Calculated properties

trigonal Ni2AuIn2 (No. 156) | r²SCAN+rVV10 | near-Fermi-level density of states (DOS, window half-width ≈ 0.2 eV) 0.496 states/eV per atom
Y2CoCuO6 (R-3) | PBEsol (remark: doubtful) | heat of formation -2.25 eV per atom